Computed values

Crystal; Space group; Case; Theory; Remark; Surface energy [J/m²]
orthorhombic GaMg2AgS4; Pmn2_1, #31; (110) face; DFT (r2SCAN); -; 0.48
orthorhombic Sc3GeS2; Immm, #71; (105) face; DFT (r2SCAN); -; 0.85
orthorhombic InGdO3; Pnma, #62; (121) face; DFT (r2SCAN); -; 1.26
Sr2ZnSbP; Cmc21; (130) surface; r2SCAN+rVV10; -; 0.79
monoclinic ZnLi2GeO4; Pc, #7; (010) face; r2SCAN+rVV10; -; 1.04
monoclinic Ni3Fe7; C2/m, #12; (20-1) face; DFT (r2SCAN); -; 2.41
Cd2Ge2As3P; C2; (101) surface; DFT (r2SCAN); -; 0.62
monoclinic ZnN6; P2_1/c, #14; (011) face; r2SCAN+rVV10; -; 0.23
SrSnTeO6; P312; (10-11) surface; DFT (r2SCAN); may be polar; 1.06
monoclinic Cu2TeSe2; C2/m, #12; (11-2) face; r2SCAN+rVV10; -; 0.11
tetragonal LiRbTe; P4/nmm, #129; (001) face; r2SCAN+rVV10; -; 0.20
CsW2O6; Fd-3m; (110) surface; DFT (r2SCAN); -; 0.69